Simulation summary

ordered Mg0.75Zn0.25S(11-20) surface in #166, t_film = 7.3 Å / GGA-PBEsol / IP 5.29 eV
SnGe2SiO8 in #44 / GGA-PBEsol / K0 230 GPa